Simulation summary

Within DFT-HSE06, a C atom (bonded to 4 Si at 1.91 to 1.94 Å; 3.1 Å from the defect's centre; 0.5 Å into the 4H-SiC from the interface at the C face (000-1) of 4H-SiC) at a C dangling bond (backed by three Si) with N in place of the C (charge 0; 0.9 Å into the 4H-SiC from the interface at the C face (000-1) of 4H-SiC) in a stack of SiO2 on the polar faces of 4H-SiC (remark: one small model of the interface) is found to have an intrinsic-atomic-orbital (IAO) charge of C (ground state) of -1.06 e.